{"formula": "NO/α-Al₂O₃(0001) adsorption system, fluorinated surface with 15.3 bridging fluorine atoms/nm²", "case": "undissociated, 0.73 molecules/nm²", "xc": "r2SCAN+rVV10", "shortest nonbonded distance from N of the adsorbed species to F of the substrate surface [Å]": 2.96, "largest N-O bond length change, adsorbed minus free molecule [Å]": 0.000}